Compound & Symmetry & Method & Mean relative phonon linewidth at 300 K (BTE, r2SCAN) [%] \\
\hline
Bi$_2$O$_2$Se & I4/mmm & Boltzmann equation in r2SCAN & 9.45 \\